Task: estimate the rev-vdW-DF2 result for the band of the rock of CH3 bonded to C (mixed with the N-C stretch of CH2 bonded to C and N; the 3rd highest in wavenumber of 4 such; 2 modes per cell) at the reacting site after the step O-H* + Hf(NEtMe)4 → O-Hf(NEtMe)3* + HNEtMe on amorphous SiO2 with 4.1 OH per nm² (1.5 nm² cell) (remark: such values missed their lab check in r2SCAN+rVV10; one small patch, and a learned potential made the glass; the product may have lower forms).
Answer: intensity-weighted band center in the harmonic approximation 867 cm⁻¹

Q: What does HSE06-D3(BJ)//r2SCAN+rVV10 give for the etch step (*Si)2SiBr2 + H(g) → (*Si)SiHBr2 + *Si• (H• breaking the Si-Si back bond; once the site has reacted with 1 Br2) on dimer-reconstructed Si(100)-(2×1) surface with each dimer atom capped by one Br (surface unit cell of 1.18 nm²) (remark: not checked against measurements; includes the strain of a crowded layer; one ligand starts as a bridge to another atom; other bonds change too)?
A: The product energy with respect to the separated reactants is -1.71 eV.

Q: What does B2GP-PLYP-D3(BJ)//ωB97X-D3(BJ) give for the gas-phase dissociative ionization e⁻ + Ru(PhEt)(dmbd) → Ru(PhEt)⁺ + dmbd + 2 e⁻ (PhEt: ethylbenzene, dmbd: 2,3-dimethylbutadiene) (remark: not checked against measurements)?
A: The thermochemical threshold at 0 K is 10.31 eV.

Q: What does r2SCAN+rVV10 give for a wurtzite ZnO(0001) thin-film capacitor with its top and bottom Au(111) electrodes shorted together (8 cation planes thick, fcc Au strained to fit the film, abrupt single-domain model, at the interface that the polarization points away from) (remark: not checked against measurements; an electrode reconstructed)?
A: The interplanar distance from the film's interfacial cation layer to the nearest electrode plane is 2.85 Å, the vertical buckling in the electrode's terminating layer at the interface is 0.24 Å, the σ_Bader (electrode half next to the interface) is 2.25 e/nm², the average Bader charge per O atom in the film's outermost O layer is -1.17 e and the Δz_max of the film's O beyond its outermost cations is 0.60 Å.

Task: estimate the rev-vdW-DF2 result for Ta(NH)I adsorbed on the nitrogen-terminated (10-11) face of epsilon-phase TaN.
Answer: adsorbate net charge from Bader charge analysis -0.36 e, work function change upon adsorption at one adsorbate per 1.12 nm² 0.28 eV and largest harmonic frequency of the adsorbed species 3333 cm⁻¹

Q: What does rev-vdW-DF2//r2SCAN+rVV10 give for the reaction Ru(EtCp)(dmpd) → Ru(EtCp)* + dmpd* (Ru(EtCp)(dmpd) = (2,4-dimethylpentadienyl)(ethylcyclopentadienyl)ruthenium) on clean Cu(111) surface (0.88 nm² surface unit cell) (remark: r2SCAN+rVV10 missed its lab check on barriers; a higher saddle may lie on the way; a structure isn't fully relaxed; crowded by its periodic images; the saddle covers only part of the step)?
A: The activation barrier from the adsorbed state is 1.53 eV and the transition-state energy relative to the separated reactants is 0.63 eV.

Task: estimate the ωB97M(2) with measured sublimation enthalpies and rev-vdW-DF2's formation energy of the solid result for the reaction Ti(CH3CH(CH3)O)4(g) + 3/2 [AlH(CH3)2]2(g) → Al3Ti(s) + 4 CH3C(CH3)O(g) + 3/4 C2H4(g) + 2 H2(g) + 9/2 CH4(g) (remark: the same calculation in ωB97M-V missed its lab check).
Answer: ΔH_rxn(298 K) 4.00 eV

Task: estimate the r2SCAN meta-GGA result for BaRu3Sn6 (Cmcm) (r2SCAN structure, axes c < a < b).
Answer: ballistic-limit conductance per cross-sectional area, current crossing the (111) plane 0.287 ×10¹⁵ S/m²

Task: estimate the DD-PBE0 result for N on O's site in amorphous In-Ga-Zn oxide (In:Ga:Zn = 3:1:1) (remark: a learned potential made the glass; not checked against measurements, and a related check on crystals missed).
Answer: standard deviation among sites of the thermodynamic charge transition level (+1/-1) 0.32 eV and width (standard deviation) of the distribution over sites of VBM-referenced (+1/-1) transition levels 0.29 eV

Q: What does DD-RSH-CAM give for C on Se's site in monoclinic As2Se3 (P21/c) (on the 4e site with 2 As neighbours at a mean 2.41 Å)?
A: The d_min(C–Se), q = 0 is 1.95 Å, the C displacement from the ideal lattice site, charge state 0 is 2.00 Å, the d_min(C–As), q = -2 is 1.88 Å and the C displacement from the ideal lattice site, charge state -2 is 1.19 Å.

Q: What does transition-state theory on rev-vdW-DF2//r2SCAN+rVV10 give for bis(ethylcyclopentadienyl)ruthenium adsorbed on a full inhibitor layer of pyridine (bound by pyridine → C5H4N* + ½ H2; 4.5 per nm²) on clean TiN(100) (A = 1.78 nm², P = 10 Pa) (remark: not checked against measurements; with estimated vibrations)?
A: The log10 θeq of the intact molecule at 250 °C, neglecting reactions is -9.4.

Q: What does ωB97X-D3(BJ) give for gaseous HfPh(OMe)3⁻ (doublet, anion of: trimethoxo(phenyl)hafnium) (remark: the ion is at best metastable)?
A: The zero-point vibrational energy is 5.794 eV.

Task: estimate the ωB97M-V//ωB97X-D3(BJ) result for gaseous AlMe2(OSiH3) (name: dimethyl(siloxo)aluminium).
Answer: energy change of the cation on relaxation from the neutral geometry -0.69 eV

Task: estimate the r2SCAN+rVV10 result for the reaction [C7H18NSi]* + Hf(NMe2)4 → NMe2* + [C7H18NSi]Hf(NMe2)3* (Hf(NMe2)4 = tetrakis(dimethylamido)hafnium) at a full inhibitor layer of (diethylamino)trimethylsilane (bound by SiMe3(NEt2) → SiC7H18N* + ½ H2; 2.0 per nm²) on clean W(110) surface (1.48 nm² surface unit cell) (remark: an unconfirmed saddle).
Answer: Bader charge of the reacting W atom at the transition state 0.22 e and Bader charge of the reacting Hf atom at the transition state 2.41 e

Task: estimate the transition-state theory on rev-vdW-DF2//r2SCAN+rVV10 result for the reaction O-H* + HfCp(NMe2)3 → O-Hf(C5H5)(NMe2)2* + HNMe2 (HfCp(NMe2)3 = (cyclopentadienyl)tris(dimethylamido)hafnium) at a full inhibitor layer of trichloro(propyl)silane (bound by Si(nPr)Cl3 + H* → SiC3H7Cl2* + HCl; 2.5 per nm²), less one molecule per cell, on non-crystalline HfO2 with 6.7 surface OH groups per square nanometer (A = 1.19 nm², P = 10 Pa) (remark: not checked against measurements; a surface atom is drawn up, over an unknown barrier; from a constrained structure, not a true saddle; one patch of a glass that a learned potential made; the top may be a constrained point on the way into the layer; with estimated vibrations).
Answer: log10 of the net rate per site in s⁻¹ at 150 °C, ignoring competing reactions -13.7, log10 of the net rate per site in s⁻¹ at 250 °C, ignoring competing reactions -12.5 and log10 of the net rate per site in s⁻¹ at 350 °C, ignoring competing reactions -11.6

Q: What does HSE06 ΔSCF on r2SCAN+rVV10 geometries give for a Cl atom (in Cl3MoO; bonded to Mo; Cl-Mo 2.25 Å) of reacted MoOCl4 (split into Cl3MoO (on O and Ti) and Cl (on Ti)) on pristine (101) facet of anatase TiO2 (surface coverage 0.86 nm⁻²) (remark: not checked against measurements; other products may be lower)?
A: The Cl 2p3/2 core-electron binding energy shift (ΔCEBE) relative to Cl bound to Mo in an isolated MoOCl4 molecule is -1.34 eV.